Fr2HCl (R-3m), neutral francium-site vacancy, 28-atom simulation cell, with respect to the elemental phases | HSE06 (remark: doubtful: it includes the strain energy of another functional's geometry) | E_form: 3.33 eV
FeAlF6 (P-31c), neutral iron-on-aluminum antisite, 48-atom simulation cell, with respect to the elemental phases | PBEsol (remark: doubtful: two programs disagree under PBEsol) | E_form: 5.96 eV
double perovskite K2LiAlH6, neutral potassium-site vacancy, 40-atom simulation cell, with respect to the elemental phases | vdW-DF2 | E_form: 3.47 eV
Mg7YZn5 (Cm), neutral zinc-site vacancy (12-fold site), 26-atom simulation cell, with respect to the elemental phases | rev-vdW-DF2 (remark: doubtful: it includes the strain energy of another functional's geometry) | E_form: 1.18 eV
Pd2CuSn (P4/mmm), neutral copper-on-tin antisite, 32-atom simulation cell, with respect to the elemental phases | r2SCAN+rVV10 | E_form: 0.59 eV
V3Rh5 (Amm2), neutral V vacancy (site 1 of 3), 32-atom cell, Rh-rich | r2SCAN | E_form: 1.16 eV
ZrPdAs (P6_3/mmc), neutral zirconium-site vacancy (site 1 of 2), 36-atom simulation cell, with respect to the elemental phases | r2SCAN+D3(BJ)-ATM | E_form: 2.61 eV
Ga6Al2P3As5 (Pm), neutral phosphorus-site vacancy (site 2 of 3), 32-atom simulation cell, with respect to the elemental phases | PBEsol | E_form: 3.30 eV
HfMo2N3 (P6322), neutral Hf-on-Mo antisite (site 2 of 2), 36-atom cell, from the pure elements | r2SCAN (remark: doubtful) | E_form: -1.99 eV
La2AgSi (P2_1/m), neutral native silicon interstitial, 32-atom simulation cell, with respect to the elemental phases | TM (remark: doubtful: it includes the strain energy of another functional's geometry) | E_form: -0.51 eV
Ga6Al2N3As5 (P1), neutral gallium-site vacancy (site 4 of 6), 32-atom simulation cell, with respect to the elemental phases | PBEsol (remark: doubtful) | E_form: 1.53 eV
CaPt6B2 (P-31m), neutral boron-site vacancy, 27-atom simulation cell, with respect to the elemental phases | r2SCAN | E_form: 1.93 eV
LaZrNi2Ge2 (P-3m1), neutral nickel-site vacancy, 24-atom simulation cell, with respect to the elemental phases | PBEsol | E_form: 1.30 eV
Ga3Al3PAs5 (P1), neutral gallium-on-aluminum antisite (site 2 of 3), 24-atom simulation cell, with respect to the elemental phases | PET-OMat-S (machine-learned potential) | E_form: 0.30 eV
Hf3IrAu2Al3 (P31m), neutral hafnium-on-gold antisite, 27-atom simulation cell, with respect to the elemental phases | PBEsol | E_form: 3.40 eV
Ag2Cr3TaS8 (P2/m), neutral interstitial hydrogen, 28-atom simulation cell, with respect to the elemental phases | PBEsol (remark: not the ground state) | E_form: 2.16 eV
ScNi2Si (P6_3/mmc), neutral nickel-site vacancy, 32-atom simulation cell, with respect to the elemental phases | r2SCAN | E_form: 1.47 eV
Mo2Ge3 (C2/m), neutral native molybdenum interstitial, 30-atom supercell, Mo-rich conditions | LDA (remark: doubtful: it includes the strain energy of another functional's geometry) | E_form: -0.01 eV
La2Pt4Ga3Si (P-4m2), neutral lanthanum-on-gallium antisite (4-fold site), 30-atom simulation cell, with respect to the elemental phases | SevenNet-0 (machine-learned potential) | E_form: 1.06 eV
Mo12PtSi3 (Pmmm), neutral Mo vacancy (site 4 of 5), 32-atom cell, from the pure elements | PET-OMAD-S (machine-learned potential) | E_form: 2.54 eV
Ga3AlAs2Sb2 (Pm), neutral Sb interstitial, 32-atom cell, from the pure elements | MACE-MPA-0+D3(BJ) (machine-learned potential) | E_form: 2.60 eV
WMoS3Te (R3m), neutral sulfur-site vacancy (site 3 of 3), 24-atom simulation cell, with respect to the elemental phases | rev-vdW-DF2 (remark: doubtful: it includes the strain energy of another functional's geometry) | E_form: 3.73 eV
VRh6Ga (P4/mmm), neutral rhodium-site vacancy (next to 2 Ga, 8 Rh and 2 V), 32-atom simulation cell, with respect to the elemental phases | r2SCAN+SOC | E_form: 2.21 eV
BaPbTi2O6 (Amm2), neutral Pb-on-Ti antisite, 30-atom cell, from the pure elements | HSE06 (remark: doubtful: it includes the strain energy of another functional's geometry) | E_form: 8.37 eV